crystal  functional  valence band lineup (Bi2MgO6 measured from ZnPtF6) [eV]  conduction band lineup (Bi2MgO6 measured from ZnPtF6) [eV]
trirutile-type Bi2MgO6(101)/rhombohedral ZnPtF6(01-12) interface  r2SCAN+rVV10 with HSE06 band edges  -0.156  -3.36